Simulation summary

Within rev-vdW-DF2, a single Ta_Si defect 5.3 Å beneath the Si-terminated ZrSi2(021) surface (axes c < a < b, Ta relaxes off the site) is found to have a height of the tantalum atom over the uppermost atoms of the pristine surface of -4.43 Å, a Ta offset from the lattice site of 0.86 Å, a Ta–Si nearest-neighbour distance of 2.47 Å, a Ta–Zr nearest-neighbour distance of 2.76 Å, a QTAIM charge of Ta of 0.34 e and a greatest distance moved by a host atom of 0.30 Å.